Within PBEsol, Mn₂IrCo₂PdAl₂ [P4mm] is found to have a crystallographic density Dx of 9.509 g cm⁻³ and a mean NN distance of 2.527 angstrom.
the Sr-Pd-Co-Al compound SrPdCoAl₅ [Imm2] was studied in r²SCAN, where its crystallographic density Dx equals 4.426 g cm⁻³, its mean NN distance equals 2.506 angstrom, its unit-cell edge length a equals 4.052 angstrom, its b equals 7.225 angstrom, its c-axis lattice parameter equals 9.941 angstrom and its ⟨dNN⟩ (Co site, 7-fold coordination) equals 2.438 angstrom.
the Sc-Cu-In compound Sc₂CuIn₃ [P3m1] was studied in r²SCAN, where its crystallographic density Dx equals 6.450 g cm⁻³, its mean NN distance equals 2.791 angstrom, its unit-cell edge length a equals 4.558 angstrom, its c-axis lattice parameter equals 7.124 angstrom and its average first-shell bond length around the In site equals 2.860 angstrom.
Within PBEsol, Ba7Y3S2 [Cmmm] is found to have a crystallographic density Dx of 4.081 g cm⁻³, a mean NN distance of 3.234 angstrom, a unit-cell edge length a of 6.030 angstrom, a b of 28.67 angstrom, a c-axis lattice parameter of 6.083 angstrom and a ⟨dNN⟩ (S site, 6-fold coordination) of 3.026 angstrom.
the Hf-Cr-Pd compound HfCrPd₆ [P4/mmm] was studied in PBEsol, where its crystallographic density Dx equals 12.15 g cm⁻³, its mean NN distance equals 2.742 angstrom, its unit-cell edge length a equals 3.905 angstrom, its c-axis lattice parameter equals 7.787 angstrom and its ⟨dNN⟩ (Pd site, 12-fold coordination) equals 2.758 angstrom.
Al₂In₂NPAs₂ [Aem2] was studied in r²SCAN, where its crystallographic density Dx equals 4.678 g cm⁻³, its mean NN distance equals 2.229 angstrom, its unit-cell edge length a equals 7.826 angstrom, its b equals 7.888 angstrom and its c-axis lattice parameter equals 11.01 angstrom.
Within PBEsol, the cobalt copper oxide CoCuO₄ [I4₁md] is found to have a crystallographic density Dx of 5.747 g cm⁻³, a mean NN distance of 1.837 angstrom, a unit-cell edge length a of 6.076 angstrom, a c-axis lattice parameter of 5.837 angstrom and a ⟨dNN⟩ (Co site, 6-fold coordination) of 1.839 angstrom.
the Sc-Fe-Ir compound Sc₄FeIr [P4/mmm] was studied in PBEsol, where its crystallographic density Dx equals 6.252 g cm⁻³, its mean NN distance equals 2.687 angstrom, its unit-cell edge length a equals 3.083 angstrom, its c-axis lattice parameter equals 11.95 angstrom and its ⟨dNN⟩ (Ir site, 8-fold coordination) equals 2.741 angstrom.
Within r²SCAN, the Ta-Cr-Ag compound Ta₂CrAg [P4/mmm] is found to have a crystallographic density Dx of 13.31 g cm⁻³, a mean NN distance of 2.703 angstrom, a unit-cell edge length a of 3.095 angstrom, a c-axis lattice parameter of 6.795 angstrom and a ⟨dNN⟩ (Ta site, 13-fold coordination) of 2.885 angstrom.
the strontium titanium lead oxide SrTiPb₂O₆ [P4mm] was studied in r²SCAN, where its crystallographic density Dx equals 7.576 g cm⁻³, its mean NN distance equals 2.102 angstrom, its unit-cell edge length a equals 3.972 angstrom, its c-axis lattice parameter equals 8.972 angstrom and its ⟨dNN⟩ (Sr site, 12-fold coordination) equals 2.868 angstrom.
the yttrium copper silver selenide Y₂CuAgSe₄ [C2/m] (C2/m order with 100% unlike pairs) was studied in HSE06, where its crystallographic density Dx equals 5.552 g cm⁻³, its mean NN distance equals 2.612 angstrom, its unit-cell edge length a equals 13.41 angstrom, its b equals 8.292 angstrom, its c-axis lattice parameter equals 9.858 angstrom and its conventional unit-cell parameter β equals 133.4 degrees.
Within PBEsol, the lanthanum aluminum lutetium oxide La₂AlLuO₆ [Pm] is found to have a crystallographic density Dx of 5.883 g cm⁻³, a mean NN distance of 2.019 angstrom, a unit-cell edge length a of 5.847 angstrom, a b of 3.843 angstrom, a c-axis lattice parameter of 7.726 angstrom and a conventional unit-cell parameter β of 110.6 degrees.
Within PBEsol, mu-Ta₇Fe₆ is found to have a crystallographic density Dx of 14.48 g cm⁻³, a mean NN distance of 2.541 angstrom, a unit-cell edge length a of 4.890 angstrom, a c-axis lattice parameter of 26.61 angstrom and a ⟨dNN⟩ (Fe site, 12-fold coordination) of 2.658 angstrom.
L12 YPt3 [Pm-3m] was studied in r²SCAN, where its crystallographic density Dx equals 16.24 g cm⁻³, its mean NN distance equals 2.899 angstrom, its unit-cell edge length a equals 4.100 angstrom and its ⟨dNN⟩ (Pt site, 12-fold coordination) equals 2.899 angstrom. In experiments on YPt3 (Pm-3m), a = 4.075 Å (ordered Cu3Au type).
Within r2SCAN+rVV10, the lithium molybdenum sulfide Li₂MoS₄ [I-42m] is found to have a crystallographic density Dx of 2.384 g cm⁻³, a mean NN distance of 2.273 angstrom, a unit-cell edge length a of 6.026 angstrom, a c-axis lattice parameter of 9.134 angstrom and a ⟨dNN⟩ (Mo site, 4-fold coordination) of 2.191 angstrom.
CuZr [R-3m] was studied in PBEsol, where its crystallographic density Dx equals 7.375 g cm⁻³, its mean NN distance equals 2.808 angstrom, its unit-cell edge length a equals 3.024 angstrom, its c-axis lattice parameter equals 13.20 angstrom and its minimum nearest-neighbour distance for Cu equals 2.808 angstrom. As measured, CuZr (amorphous, metallic glass) has a density of 7.33 g/cm³.
Within r2SCAN+rVV10, ordered SnSe₀.₂₅S₀.₇₅ [Pm] is found to have a crystallographic density Dx of 5.412 g cm⁻³ and a mean NN distance of 2.648 angstrom.
Within HSE06, Rb₂CaSe₂O₈ [R-3m] is found to have a crystallographic density Dx of 3.974 g cm⁻³, a mean NN distance of 1.864 angstrom, a unit-cell edge length a of 5.736 angstrom, a c-axis lattice parameter of 21.86 angstrom and a ⟨dNN⟩ (Ca site, 6-fold coordination) of 2.530 angstrom.
Within rev-vdW-DF2, the Ga-Bi compound GaBi₅ [C2/c] (at 6 GPa) is found to have a crystallographic density Dx of 11.25 g cm⁻³, a mean NN distance of 3.079 angstrom and an average first-shell bond length around the Bi site of 3.228 angstrom.
the Pd-In compound PdIn₂ [I4/mcm] was studied in r²SCAN, where its crystallographic density Dx equals 9.074 g cm⁻³, its mean NN distance equals 2.832 angstrom, its unit-cell edge length a equals 6.567 angstrom, its c-axis lattice parameter equals 5.704 angstrom and its ⟨dNN⟩ (Pd site, 10-fold coordination) equals 2.836 angstrom.
Ba₃ZnTaNbO₉ [P3m1] was studied in HSE06, where its crystallographic density Dx equals 7.236 g cm⁻³, its mean NN distance equals 2.152 angstrom, its unit-cell edge length a equals 5.777 angstrom, its c-axis lattice parameter equals 7.107 angstrom and its ⟨dNN⟩ (Ba site, 12-fold coordination) equals 2.894 angstrom.
Within PBEsol, the Mn-Rh-Cu compound MnRh₂Cu₆ [C2/m] is found to have a crystallographic density Dx of 9.854 g cm⁻³, a mean NN distance of 2.507 angstrom, a unit-cell edge length a of 11.01 angstrom, a b of 3.581 angstrom, a c-axis lattice parameter of 5.783 angstrom and a conventional unit-cell parameter β of 108.4 degrees.
Within r²SCAN, the W-Rh-Co-Al compound W₂Rh₂CoAl₅ [P-1] (P-1 order) is found to have a crystallographic density Dx of 9.217 g cm⁻³, a mean NN distance of 2.503 angstrom, a unit-cell edge length a of 6.740 angstrom, a b of 6.742 angstrom and a c-axis lattice parameter of 6.840 angstrom.
In₅AlN₄As₂ [P3m1] was studied in r²SCAN, where its crystallographic density Dx equals 6.094 g cm⁻³, its mean NN distance equals 2.186 angstrom, its unit-cell edge length a equals 3.681 angstrom, its c-axis lattice parameter equals 18.73 angstrom and its ⟨dNN⟩ (As site, 4-fold coordination) equals 2.557 angstrom.